First-principles data

a-Hf0.82Si0.13Y0.05O1.975 / r2SCAN+rVV10 (remark: a learned potential made the glass) / minimum thermal conductivity at 300 K (Cahill-Pohl model) 0.91 W/m·K / Cahill minimum lattice thermal conductivity κ_min at high temperature 1.0 W/m·K / longitudinal sound velocity 4.71 km/s / S-wave velocity 2.49 km/s